DFT results

Compound & System & Functional & Minimum bond length from adsorbed-species nitrogen to surface rhodium [angstrom] & N–O bond length in the adsorbate [angstrom] \\
\hline
NO on the (111) surface of rhodium precovered with 6.0 chlorine atoms per nm² & lateral cell area: 1.01 nm² & rev-vdW-DF2 & 1.99 & 1.20 \\